DFT results

Compound & Case & Functional & Remark & Shift in adsorption energy vs. the clean surface (positive if weaker) [eV] \\
\hline
H adatom on Ru(10-15) precovered with 5.9 CO per nm² & supercell area of 1.69 nm² & r²SCAN+rVV10//rev-vdW-DF2 & the same calculation in rev-vdW-DF2 missed its lab check on clean surfaces; the clean surface's cell may differ in width & 0.03 \\